{"compound": "bare Co(0001)", "system": "surface Co atom (bonded to 9 Co, and to S of the adsorbate; 0.1 Å above the adsorbate-free surface's top heavy atom; one of 2 alike) beside intact adsorbed H2S, coverage 1.19 per nm²", "method": "RPBE ΔSCF on r2SCAN+rVV10 geometries", "remark": "its calibration, in a metal, may not carry over; at best metastable, as a reacted form is lower; about the mean of a spin-split line", "Co 2p3/2 binding energy (referenced to the Fermi level, calibrated to one measured line) [eV]": 778.17}